HSE06+BSE predicts that calcium orthovanadate (C2/m, no. 12) has a binding energy of the first direct exciton of 1.813 eV, an energy of the lowest optically active exciton of 4.001 eV and an index of refraction at 589 nm (excitons included) of 2.027. As measured, Ca3V2O8 (R3c) has a refractive index of 1.89 (single crystal, about 2% Nd).
HSE06+BSE predicts that hafnium(IV) fluoride (Fdd2, no. 43) has a binding energy of the first direct exciton of 3.771 eV, an energy of the lowest optically active exciton of 7.325 eV and an index of refraction at 589 nm (excitons included) of 1.523.
HSE06+BSE predicts that gallium vanadate (Cmcm, no. 63) has a binding energy of the first direct exciton of 1.295 eV, an energy of the lowest optically active exciton of 3.587 eV and an index of refraction at 589 nm (excitons included) of 2.131.
G0W0+BSE predicts that YSeO3F (P21/m, no. 11) ([100] axis strained uniaxially by +0.75%) has a binding energy of the first direct exciton of 1.575 eV, an energy of the lowest optically active exciton of 5.160 eV and an index of refraction at 589 nm (excitons included) of 1.755.
HSE06+BSE gives BFCl2 (Cmcm, no. 63) (under 1.5 GPa pressure) a binding energy of the first direct exciton of 3.089 eV, an energy of the lowest optically active exciton of 5.007 eV and an index of refraction at 589 nm (excitons included) of 1.695.
HSE06+BSE predicts that gallium niobate (F-43m, no. 216) has a binding energy of the first direct exciton of 2.473 eV, an energy of the lowest optically active exciton of 4.346 eV and an index of refraction at 589 nm (excitons included) of 1.711.
HSE06+BSE gives BaTiF6 (Cmme) a binding energy of the first direct exciton of 2.117 eV, an energy of the lowest optically active exciton of 4.220 eV and an index of refraction at 589 nm (excitons included) of 1.740.
HSE06+BSE predicts that ZrGeO4 (C2/m) (on the lattice of TiGeO4) has a binding energy of the first direct exciton of 0.806 eV and an index of refraction at 589 nm (excitons included) of 2.082.
HSE06+BSE gives Rb2CdGeSe4 (I-42m) a binding energy of the first direct exciton of 0.506 eV.
G0W0+BSE predicts that MgSc2O4 (Fd-3m) has a binding energy of the first direct exciton of 0.655 eV and an index of refraction at 589 nm (excitons included) of 1.957.
G0W0+BSE gives barium aluminum tantalate (Fm-3m, no. 225) (under 10 GPa pressure) a binding energy of the first direct exciton of 0.717 eV and an index of refraction at 589 nm (excitons included) of 2.192.
HSE06+BSE gives Ba3SiO5 (I4/mcm) a binding energy of the first direct exciton of 0.593 eV and an index of refraction at 589 nm (excitons included) of 1.980.
G0W0+BSE predicts that CaCsRbH4 (I4mm, no. 107) has a binding energy of the first direct exciton of 0.979 eV, an energy of the lowest optically active exciton of 5.016 eV and an index of refraction at 589 nm (excitons included) of 1.735.
HSE06+BSE gives LuAP (R32, no. 155) (lattice fixed to that of GaAlO3) (remark: doubtful) a binding energy of the first direct exciton of 1.543 eV, an energy of the lowest optically active exciton of 5.604 eV and an index of refraction at 589 nm (excitons included) of 2.004. Experiment gives unstrained LuAlO3 (Pnma) a refractive index of 1.94 (single crystal, at 365 nm, Ce-activated).
G0W0+BSE predicts that monoclinic zirconium dioxide (P21/c, no. 14) ([010] axis strained uniaxially by -3.6%) has a binding energy of the first direct exciton of 0.548 eV, an energy of the lowest optically active exciton of 5.543 eV and an index of refraction at 589 nm (excitons included) of 2.250. In experiments on unstrained ZrO2 (baddeleyite, P21/c), the refractive index is 2.2 (at 589 nm).
HSE06+BSE predicts that SrPbV2O8 (P-3) (on the lattice of SrGeV2O8) has a binding energy of the first direct exciton of 0.986 eV, an energy of the lowest optically active exciton of 3.307 eV and an index of refraction at 589 nm (excitons included) of 2.199.